Calculated properties

According to LC-ωPBE-D3(BJ)/SMD//B3LYP-D4, the aqueous Sn(OH)2F-OSn(OH)3 + H3PO4 reaction (Sn–O cleavage, SnO2 cluster model) (3 additional explicit water molecules, 1 M etchant, pathway in which the metal first binds the incoming group) (remark: this method missed its lab check; includes the metal's uptake of water; the metal may hold too few waters; forms with a further bridge, which can be much lower, were left out) has a Gibbs free energy of the reactant complex relative to the separated reactants at 25 °C of -96.1 kJ mol⁻¹, a Gibbs free energy difference ΔG at 25 °C of transition state 1 (Sn-O formation accompanied by H transfer) with respect to the sum of the isolated reactants of -87.2 kJ mol⁻¹, a Gibbs energy with respect to the infinitely separated reactants of the intermediate with the bond intact and a new group other than water coordinated to the metal at 25 °C of -136.5 kJ mol⁻¹ and a product-complex free energy at 25 °C, referenced to the free reactants of -104.3 kJ mol⁻¹. At the LC-ωPBE-D3(BJ)/SMD//B3LYP-D4 level, the aqueous oxidation of the Si-Si bond of SiH2(SiH3)-SiH3 (a cluster model of silicon) by HO2⁻ (1 further explicit water, etchant at 1 mol/L, multistep oxidation) (remark: this method missed its lab check; with so few waters the separated reactants lie too high, so the etchant seems too reactive) shows a Gibbs free energy of the reactant complex relative to the separated reactants at 25 °C of 29.8 kJ mol⁻¹, a free energy of the Si–O bond-forming transition state TS1 relative to the isolated reactants at 25 °C of 33.2 kJ mol⁻¹, a Gibbs energy change on forming the intermediate (bond not yet broken) from the isolated reactants at 25 °C of 16.9 kJ mol⁻¹, a G_rel of TS2 (Si–O formation, Si–Si and O–O scission, 25 °C, zero at isolated reactants) of 60.7 kJ mol⁻¹ and a product-complex free energy at 25 °C, referenced to the free reactants of -486.4 kJ mol⁻¹. According to LC-ωPBE-D3(BJ)/SMD//B3LYP-D4, the aqueous cleavage of the Al-N bond of AlF2(H2O)-NHAl(OH)2(H2O) (a cluster model of AlN) by water (3 further explicit waters, in pure water, hydrolysis) (remark: this method missed its lab check; includes the metal's uptake of water; the metal may hold too few waters; forms with a further bridge, which can be much lower, were left out) has a Gibbs free energy of the reactant complex relative to the separated reactants at 25 °C of -18.8 kJ mol⁻¹, a Gibbs energy of activation Δ‡G from separated reactants (aluminum–nitrogen bond cleavage, T = 25 °C) of 43.3 kJ mol⁻¹ and a product-complex free energy at 25 °C, referenced to the free reactants of -53.7 kJ mol⁻¹. According to ωB97M-V/C-PCM//B3LYP-D4, aqueous acid attack by H3O⁺ on cluster-modeled Ga2O3 (GaF2(H2O)-OGa(OH)2(H2O)) with hydrolytic Ga-O bond rupture (hydrolysis reaction, 3 additional explicit waters, etchant concentration 1 mol/L) (remark: this method missed its lab check; includes the metal's uptake of water; the metal may hold too few waters; forms with a further bridge, which can be much lower, were left out) has a Gibbs free energy of the reactant complex relative to the separated reactants at 25 °C of -40.3 kJ mol⁻¹ and a product-complex free energy at 25 °C, referenced to the free reactants of -33.3 kJ mol⁻¹. According to r2SCAN-D4/SMD//B3LYP-D4, aqueous acid attack by H3O⁺ on cluster-modeled InP (In(OH)2(H2O)-PH2) with hydrolytic In-P bond rupture (hydrolysis reaction, 4 additional explicit waters, etchant concentration 1 mol/L) (remark: this method missed its lab check; includes the metal's uptake of water; the metal may hold too few waters) has a Gibbs free energy of the reactant complex relative to the separated reactants at 25 °C of -51.1 kJ mol⁻¹, a TS1 Gibbs energy minus the sum of the isolated reactant Gibbs energies (H transfer, T = 25 °C) of 28.2 kJ mol⁻¹, a G_INT − ΣG(isolated reactants) at 25 °C for the intact-bond intermediate with nothing new on the metal apart from water of -27.5 kJ mol⁻¹, a Gibbs free energy of TS2 (In–P bond cleavage) relative to the separated reactants at 25 °C of -8.2 kJ mol⁻¹ and a product-complex free energy at 25 °C, referenced to the free reactants of -25.8 kJ mol⁻¹. According to ωB97M-V/C-PCM//B3LYP-D4, the aqueous Hf(OH)F2-OHf(OH)3 + HF reaction (Hf–O cleavage, HfO2 cluster model) (3 additional explicit water molecules, 1 M etchant, pathway in which the metal first binds the incoming group) (remark: this method missed its lab check; includes the metal's uptake of water; the metal may hold too few waters; forms with a further bridge, which can be much lower, were left out) has a Gibbs free energy of the reactant complex relative to the separated reactants at 25 °C of -150.9 kJ mol⁻¹, a Gibbs free energy difference ΔG at 25 °C of transition state 1 (Hf-F formation accompanied by H transfer) with respect to the sum of the isolated reactants of -123.1 kJ mol⁻¹, a Gibbs energy with respect to the infinitely separated reactants of the intermediate with the bond intact and a new group other than water coordinated to the metal at 25 °C of -225.5 kJ mol⁻¹, a Gibbs free energy of TS2 (Hf–O bond cleavage) relative to the separated reactants at 25 °C of -151.7 kJ mol⁻¹ and a product-complex free energy at 25 °C, referenced to the free reactants of -174.5 kJ mol⁻¹. According to LC-ωPBE-D3(BJ)/SMD//B3LYP-D4, the aqueous cleavage of the Si-C bond of Si(OH)F2-CH2SiH3 (a cluster model of SiC or SiCO) by water (helped by NH3) (3 further explicit waters, etchant at 1 mol/L, associative path) (remark: this method missed its lab check) has a Gibbs free energy of the reactant complex relative to the separated reactants at 25 °C of -3.4 kJ mol⁻¹, a Gibbs free energy difference ΔG at 25 °C of transition state 1 (Si-O formation accompanied by H transfer) with respect to the sum of the isolated reactants of 40.7 kJ mol⁻¹, a Gibbs free energy of the intermediate (adduct) relative to the separated reactants at 25 °C of -7.1 kJ mol⁻¹, a ΔG‡(TS2) with respect to the separated reactants for Si–C scission with H transfer at 25 °C of 139.7 kJ mol⁻¹ and a product-complex free energy at 25 °C, referenced to the free reactants of -91.2 kJ mol⁻¹. At the LC-ωPBE-D3(BJ)/SMD//B3LYP-D4 level, neutral Ta–O bond hydrolysis in TaO(OH)2–OTaO(OH)2 (Ta2O5 cluster model) in water (no further explicit waters, etchant at 1 mol/L, hydrolysis) (remark: this method missed its lab check; includes the metal's uptake of water; the metal may hold too few waters; forms with a further bridge, which can be much lower, were left out) shows a Gibbs free energy of the reactant complex relative to the separated reactants at 25 °C of -11.6 kJ mol⁻¹, a Gibbs energy of activation Δ‡G from separated reactants (tantalum–oxygen bond cleavage, T = 25 °C) of 37.0 kJ mol⁻¹ and a product-complex free energy at 25 °C, referenced to the free reactants of 18.7 kJ mol⁻¹. At the DLPNO-CCSD(T)/CBS//B3LYP-D4 plus ωB97M-V/SMD solvation level, the aqueous cleavage of the Si-C bond of Si(OH)3-CH3 (a cluster model of a low-k organosilicate) by water (1 further explicit water, in pure water, direct path with no adduct) (remark: this method missed its lab check) shows a Gibbs free energy of the reactant complex relative to the separated reactants at 25 °C of 15.1 kJ mol⁻¹, a free energy of the activated complex relative to the isolated reactants, Si-O bond forming as the Si-C bond breaks with H transfer, 25 °C of 215.6 kJ mol⁻¹ and a product-complex free energy at 25 °C, referenced to the free reactants of -73.0 kJ mol⁻¹. At the LC-ωPBE-D3(BJ)/SMD//B3LYP-D4 level, the aqueous-phase reaction of H2O with Ge(GeH3)(OH)2-GeH3 (Ge cluster model) that breaks the Ge-Ge bond (4 additional explicit water molecules, pure water, associative mechanism) (remark: this method missed its lab check) shows a Gibbs free energy of the reactant complex relative to the separated reactants at 25 °C of 14.3 kJ mol⁻¹, a free energy of intermediate 1 (adduct) at 25 °C with respect to the separated reactants of 100.0 kJ mol⁻¹, a Gibbs free energy change at 25 °C from the separated reactants to the second intermediate, with the bond broken and a new group bonded to the central atom of 152.1 kJ mol⁻¹ and a product-complex free energy at 25 °C, referenced to the free reactants of 13.3 kJ mol⁻¹. At the ωB97M-V/C-PCM//B3LYP-D4 level, the aqueous oxidation of the Ge-Ge bond of Ge(OH)3-GeH3 (a cluster model of germanium) by H2O2 with F⁻ (3 further explicit waters, etchant at 1 mol/L, its parts already together, multistep oxidation) (remark: this method missed its lab check) shows a Gibbs free energy of the reactant complex relative to the separated reactants at 25 °C of 2.5 kJ mol⁻¹, a Gibbs free energy difference ΔG at 25 °C of transition state 1 (Ge-O formation accompanied by H transfer) with respect to the sum of the isolated reactants of 36.4 kJ mol⁻¹, a Gibbs free energy of the intermediate (adduct) relative to the separated reactants at 25 °C of 32.0 kJ mol⁻¹ and a product-complex free energy at 25 °C, referenced to the free reactants of -357.8 kJ mol⁻¹. According to PBE0-D3(BJ)/SMD//B3LYP-D4, Si-C bond cleavage of SiF3-CH=CH2 by OH⁻ (aq), a model cluster for low-k dielectric films, pristine or plasma-treated (plus 3 explicit H2O, etchant conc. 1 M, proceeding associatively) (remark: this method missed its lab check) has a Gibbs free energy of the reactant complex relative to the separated reactants at 25 °C of 33.7 kJ mol⁻¹, a free energy of intermediate 1 (adduct) at 25 °C with respect to the separated reactants of -52.7 kJ mol⁻¹, a G(TS2) − ΣG(isolated reactants) for the Si–O bond-forming step at 25 °C of -8.3 kJ mol⁻¹, a Gibbs energy ΔG of the 2nd intermediate (addition complex) relative to the infinitely separated reactants at 25 °C of -8.1 kJ mol⁻¹, a ΔG of TS3 relative to separated reactants (Si–C bond breaking, H transfer, 25 °C) of 72.1 kJ mol⁻¹ and a product-complex free energy at 25 °C, referenced to the free reactants of -139.6 kJ mol⁻¹. According to PBE0-D3(BJ)/SMD//B3LYP-D4, the aqueous cleavage of the Si-O bond of Si(CH3)(OH)2-OSiH3 (a cluster model of a low-k organosilicate) by OH⁻ (6 further explicit waters, etchant at 1 mol/L, associative path) (remark: this method missed its lab check) has a Gibbs free energy of the reactant complex relative to the separated reactants at 25 °C of -19.6 kJ mol⁻¹, a free energy of the Si–O bond-forming transition state TS1 relative to the isolated reactants at 25 °C of 47.5 kJ mol⁻¹, a Gibbs free energy of the intermediate (adduct) relative to the separated reactants at 25 °C of 29.5 kJ mol⁻¹, a Gibbs free energy of TS2 (Si–O bond cleavage) relative to the separated reactants at 25 °C of 41.5 kJ mol⁻¹ and a product-complex free energy at 25 °C, referenced to the free reactants of -21.4 kJ mol⁻¹.